Calculated properties

## glassy GeSe₂, one N2 molecule, at one cell's bottleneck, in a ring of 10 Ge and 10 Se atoms, centred 2.47 Å from the nearest atom of the undisturbed glass, closest contact N to Se 2.96 Å
r²SCAN on r²SCAN+rVV10 geometries results
remark: not checked against measurements; a learned potential made the glass; the top is approximate, as no saddle converged
permeation energy barrier ΔE_perm (top of the easiest pathway through the glass, with the free gas as zero): 0.68 eV
diffusion barrier (highest point on the lowest-barrier path through the glass, relative to the lowest-energy site): 0.65 eV

## amorphous In-Zn oxide (In:Zn = 1:2), In atom (bonded to 5 O; to 6 O without the defect; 2.79 Å from the defect) at an O vacancy holding one H (charge -1; as H on metal; the missing O was bonded to 3 In and 2 Zn; nearest metals In at 1.8 Å, Zn at 2.1 Å, In at 2.3 Å, In at 2.8 Å and Zn at 2.9 Å)
LAK on r²SCAN geometries results
remark: such values missed their lab check, which had only other elements; a learned potential made the glass; it may ionize in a larger cell; metals trap two of the electrons, and in HSE06 such forms are almost never as stable as charge +1; the sign means little, as η is near 1
¹¹⁵In C_Q: -188 MHz

## gaseous Zr(OtBu)3, name: tris(tert-butoxo)zirconium
binary-encounter-Bethe (BEB) theory on G0W0 levels//ωB97X-D3(BJ) results
remark: not checked against measurements
total cross section for ionization by electron impact at 50 eV: 43.6 Å²
total cross section for ionization by electron impact at 70 eV: 46.2 Å²
total cross section for ionization by electron impact at 100 eV: 45.1 Å²
total cross section for ionization by electron impact at 200 eV: 35.9 Å²
total cross section for ionization by electron impact at 500 eV: 21.1 Å²
total cross section for ionization by electron impact at 1000 eV: 12.8 Å²

## HF₂⁻-induced splitting of TaO(OH)₂-OTaO(OH)₂ (Ta₂O₅ model cluster) at its Ta–O bond under aqueous conditions, extra explicit H2O: 3, etchant: 1 mol/L, path: alternative to lowest found, mechanism: metal binds incoming group first
ωB97M-V/SMD//B3LYP-D4 results
remark: this method missed its lab check; the metal has fewer neighbors than in many solids, so may react far more easily than its film; the metal may hold too few waters; ωB97M-V's barriers on metals are below measured ones; forms with a further bridge, which can be much lower, were left out
ΔG‡ at 25 °C (maximum rise in G from the reactants or any prior minimum): 68.8 kJ mol⁻¹

## β-Si₃N₄, Ti_Si–C_Si, charge 0, atom: Ti with 4 N at 1.88 to 1.92 Å, part of the defect
DFT-r2SCAN results
QTAIM atomic charge of Ti in the ground state: 2.04 e

## a Ga dangling bond (backed by two As and one O) near the interface of Al2O3 on cation-terminated In0.5Ga0.5As(001), 0.5 Å into the In0.5Ga0.5As from interface 1, the upper cation-terminated (001) face of In0.5Ga0.5As against Al2O3, total charge 0, reaction: Ga• + HF → Ga-F + H
RPBE results
remark: one path at one site in one model; the released atom ends up bonded, not free; an end point may not be fully relaxed; more than one step, with one saddle converged; the path dips below its start; the reactants have a lower arrangement; not checked against measurements
E_a,fwd: 0.72 eV

## one H atom on free-standing monolayer 1H-MoS2 with O in place of one S of the upper face, where it lands from below
RPBE-D3(0) on r²SCAN+rVV10 geometries results
total magnetization: 1 Bohr magnetons

## amorphous oxide with a metal composition of In:Ga:Zn = 10:1:1, O atom (bonded to 3 In and 1 Ga; 3.26 Å from the defect) at an O vacancy (charge 0; the missing O was bonded to 4 In; nearest metals In at 1.8 Å, In at 2.0 Å, In at 2.4 Å, In at 2.7 Å and In at 3.9 Å)
DFT-r2SCAN results
remark: not checked against measurements; a learned potential made the glass; with the core hole its sign may differ
initial-state contribution to the O 1s binding energy shift from the average over O atoms in the defect-free film: -0.20 eV
O 1s binding energy shift in the initial-state approximation, relative to the same atom without the defect: -0.03 eV

## decomposition of surface-bound CHCN to surface-bound CH and CN on aluminum-terminated NiAl(100)
rev-vdW-DF2 results
r‡(C–C), breaking bond: 2.23 Å
imaginary frequency of the transition state (magnitude, rigid slab): 347 1/cm
net charge on the adsorbate at the saddle point (Bader partitioning): -2.64 e
zero-point vibrational energy correction to the forward reaction barrier: -0.09 eV

## hydroxylated (010) surface of β-Ga₂O₃ with terminal and bridging OH densities of 5.8 and 5.8 nm⁻², respectively, reaction O-GaEt2* + O3 → O-GaEt(OOOEt)* (oxidant's insertion; following O-H* + GaEt3 → O-GaEt2* + C2H6; the grafted Ga is bonded to one O and one OH of the surface), cell cross-section 1.37 nm² parallel to the surface
r²SCAN+rVV10 results
remark: not checked against measurements; an electron probably moves on adsorption; its electronic state is in doubt; the surface has already gained unpaired spins
adsorption energy before reaction (negative if bound): -1.51 eV

## 3C-SiC, Fe_Si center, 3C polytype, charge 0, spin 2, about C3v symmetry, nucleus: C with 3 Si at 1.88 to 1.90 Å and 1 Fe at 1.99 Å, 1.99 Å from the atom with the most spin
r²SCAN on HSE06 geometries results
remark: may be spin-contaminated
spin density integrated over the atom's Voronoi cell: -0.098 electrons

## an NbOI2-type monolayer of TaOClBr (Cl and Br on alternate bridges, with the metals paired across Cl), relaxed from a polar start
HSE06 on r²SCAN+rVV10 geometries results
remark: not checked against measurements; it has no polar well; another form is lower than the polar one
calculated energy band gap: 1.87 eV

## Ru(EtCp)2 adsorbed on bare TiN(111), ending in Ti, intact molecule, surface coverage 0.68 nm^-2
r²SCAN+rVV10 results
remark: the program warned about an electronic state; partly dissociated, with a bond stretched by over 18%; may include a change of the slab's magnetic state; the slab's magnetism is unchecked; the slab's magnetism is probably much exaggerated; at best metastable, as a reacted form is lower in r2SCAN+rVV10
length of the shortest adsorbate-to-surface Ru-Ti bond: 2.24 Å
length of the shortest adsorbate-to-surface C-Ti bond: 2.13 Å
length of the shortest adsorbate-to-surface H-Ti bond: 2.03 Å
largest change in Ru-C bond length on adsorption: 2.412 Å
largest change in C-C bond length on adsorption: 0.125 Å
largest change in C-H bond length on adsorption: 0.047 Å

## bilayer of HfSSe (S-Hf-Se from the bottom) sliding from AbC AcB to AbC BaC stacking, site letters run upward through the stack, cations lowercase and anions uppercase
optB86b-vdW results
remark: not checked against measurements
lattice constant (fixed at the monolayer value): 3.669 Å
change in the electrostatic potential offset (upper vacuum plateau minus lower): -107.3 mV
magnitude of ΔP_2D/2 on switching (out-of-plane dipole per unit area): 0.475 pC/m

## tetragonal (P42/nmc) Hf0.75Zr0.25O2 with Ca on 3.12% of the cation sites and compensating vacancies on 1.56% of the O sites, stress-free, one quasi-random Hf23Zr8CaO63 cell
DFT-HSE06 results
remark: the same calculation in r2SCAN+rVV10 missed its lab check; linear only in small fields; functionals disagree widely
tr(ε^S)/3 (static, relative): 65.6
smallest eigenvalue of the static ε_r tensor at zero strain change: 19.7
intermediate principal clamped static permittivity ε^S: 80.2
largest principal low-frequency dielectric constant, clamped (fixed strain): 96.8

## amorphous In-Ga oxide (In:Ga = 2:1), O atom (of a hydroxyl; neighbours In at 2.19 Å (which has 6 O), In at 2.34 Å (6 O), In at 2.49 Å (6 O); H at 0.979 Å; 0.98 Å from the defect) at interstitial H (charge +1; as a hydroxyl; nearest metals In at 2.5 Å, In at 2.7 Å, In at 2.7 Å, In at 2.8 Å and In at 2.9 Å)
DFT-r2SCAN results
remark: not checked against measurements; a learned potential made the glass; without the cell's charged background, about 0.2 eV higher per unit of positive charge; with the core hole its sign may differ
initial-state contribution to the O 1s binding energy shift from the average over O atoms in the defect-free film: 0.77 eV
O 1s binding energy shift in the initial-state approximation, relative to the same atom without the defect: 1.47 eV

## Ga1 P1, Hᵢ–V_Ga, charge 0, spin 1, about C3v symmetry, nucleus: P with 4 Ga at 2.36 to 2.38 Å, 3.91 Å from the atom with the most spin, mean of 6 alike
PBEsol on HSE06 geometries results
remark: the isotropic part lacks core polarization; in a test radical the isotropic part was over 25% off the all-electron value
isotropic component of the phosphorus-31 hyperfine tensor: 12.3 MHz
b(³¹P) (A∥ = a + 2b): 8.58 MHz

## Si(OEt)4 adsorbed on bare θ-TaN(0001), ending in Ta, intact molecule, surface coverage 1.12 nm^-2
rev-vdW-DF2 results
remark: the surface is metastable, as it has a lower form; at best metastable, as a reacted form is lower in r2SCAN+rVV10
length of the shortest adsorbate-to-surface O-Ta bond: 2.12 Å

## B migration (outward) at ScSi(010) (Sc termination), axes c < a < b, 1.7×10¹⁴ B atoms/cm², most stable site 0–2.15 Å deep → most stable site on the surface
BEEF-vdW on rescaled rev-vdW-DF2 geometries results
remark: not checked against measurements; run without spin, though it may be magnetic; metastable, as a structure with a displaced host atom lies over 1 eV lower
overall energy barrier without zero-point correction: 0.48 eV

## HfO₂ on (001) silicon, O atom (bonded to 2 Hf at 1.97 Å with an angle of 148°; 1.0 Å from the defect's centre; 2.6 Å into the amorphous HfO2 from the interface) at an O vacancy (charge +2; 2.7 Å into the amorphous HfO2 from the interface) in a stack
PBEsol ΔSCF on HSE06 geometries results
remark: atoms' shifts narrowly missed their lab check; one small model of the interface; includes a wider rearrangement of the stack; atoms move off their sites
O 1s binding energy shift relative to the average inside the defect-free amorphous HfO₂: -0.22 eV
initial-state contribution to the O 1s core-level shift relative to the mean line position inside defect-free amorphous HfO₂: -0.02 eV
core-hole relaxation contribution to the O 1s chemical shift vs. the defect-free a-HfO₂ interior average: -0.20 eV

## reaction HCOOH* → HCO* + OH* on Ru(0001) precovered with 3.1 Me-amd per nm², 1.59 nm² cell, Me-amd: N,N'-dimethylacetamidinate
harmonic transition-state theory on r²SCAN+rVV10//rev-vdW-DF2 results
remark: the same calculation in rev-vdW-DF2 missed its lab check on clean surfaces' barriers; an adsorbed state may be short-lived
log10 of the reverse rate constant in s⁻¹ at 300 °C, per site at unit coverages: 1.8

## antiparallel bilayer of GaSe-type InTe sliding from AbbA BaaB to AbbA CbbC stacking, site letters run upward through the stack, cations lowercase and anions uppercase
DFT (LDA) results
remark: not checked against measurements
lattice constant (fixed at the monolayer value): 4.236 Å
interlayer sliding barrier from the AbbA CbbC stacking: 35.82 meV per unit cell
sliding barrier per area (out of AbbA CbbC stacking): 2.305 meV/Å²
energy barrier to sliding out of AbbA BaaB stacking: 23.21 meV per unit cell
peak interlayer shear stress (out of AbbA CbbC stacking): 499 MPa

## wurtzite AlN [P63mc], Zr on Al's site next to a vacancy of N, charge +1, spin 1/2, about Cs symmetry, nucleus: Al with 4 N at 1.88 to 1.96 Å, 4.75 Å from the atom with the most spin
DD-PBE0 on HSE06 geometries results
²⁷Al quadrupolar coupling constant: 6.52 MHz
spin density integrated over the atom's Voronoi cell: 0.006 electrons

## CO₂ adsorption complex on an isolated two-dimensional WS₂ single layer, intact molecule, surface coverage 0.72 nm^-2
rev-vdW-DF2//r²SCAN+rVV10 results
remark: not checked against measurements
adsorption energy, defined as E(adsorbate/surface) − E(surface) − E(free adsorbate): -0.15 eV